Simulation summary

the gas-phase dissociative electron attachment e⁻ + CuCl(NMe3) → CuCl⁻ + NMe3 | PBE0-D3(BJ)//ωB97X-D3(BJ) (remark: not checked against measurements) | thermochemical threshold energy at 0 K 0.46 eV